Calculations on PbTiO3 (space group R32) with PBE yield an effective mass of electrons of 0.44 m₀. Calculations on RuCo (space group Pm-3m) with LDA yield a density of states within about 0.2 eV of the Fermi energy of 1.899 states/eV per atom, an average electron speed at the Fermi level of 2.905 10⁵ m/s, a spin polarization ratio near the Fermi energy of -53.53 % and a largest local magnetic moment (spin contribution) of 1.270 μB. Calculations on calcite-type CoCO3 with r2SCAN yield a magnetic moment per atom of 0.00 Bohr magnetons per atom. Calculations on MgCd5Se3Te3 (space group P3m1) with PBEsol yield a Debye temperature from elastic constants of 171.0 K. Calculations on Y2AuO4 (space group No. 139) with PBEsol yield a ρ_calc of 7.827 g/cc, an average nearest-neighbor distance of 2.166 Å, an a-axis lattice constant of 4.034 Å, a c-axis lattice parameter of 11.44 Å and an average Y-site bond length (4 nearest neighbors) of 2.279 Å. Calculations on Mn6IrPd (space group No. 187) with PW91 (remark: doubtful) yield a formation energy per atom of -0.11 eV/atom. Calculations on KScHg2F8 (space group Cm) with PBE yield an effective mass of electrons of 0.84 m₀. Calculations on Co2Sb2O7 (space group Fd-3m) with r2SCAN yield a largest local magnetic moment (spin contribution) of 2.730 μB. With PBEsol, we obtain for BaSrCd4Si4 (space group Cm) (+3% biaxial strain in the (001) plane) a longest center-to-vertex distance in the Si coordination polyhedron of 2.839 Å and a strain perpendicular to the (001) plane of -1.645 %. Calculations on LaNi2SnSi (space group No. 107) (at the lattice parameters of LaNi2SnGe) with PBE yield an average nearest-neighbor distance of 2.562 Å and an average Si-site bond length (4 nearest neighbors) of 2.352 Å. With PBE, we obtain for W2MoO9 (space group Cmmm) an a-axis lattice constant of 7.438 Å, a b-axis length of 12.87 Å, a c-axis lattice parameter of 3.820 Å, a ρ_calc of 5.519 g/cc and an average nearest-neighbor distance of 1.911 Å. Calculations on CrVO3 (space group R3c) with PBEsol yield an a-axis lattice constant of 4.818 Å, a c-axis lattice parameter of 13.94 Å, a ρ_calc of 5.367 g/cc, an average nearest-neighbor distance of 1.937 Å, a minimum first-shell distance around V of 1.935 Å and a longest center-to-vertex distance in the V coordination polyhedron of 2.006 Å.